First-principles data

Task: estimate the PBE+D3 result for Al₆BGaN₈ in F4̄3m (remark: doubtful: it includes the strain energy of another functional's geometry).
Answer: alloy formation enthalpy from the P4̄3m parent compounds GaAl₃N₄ and BAl₃N₄ 40.70 meV/atom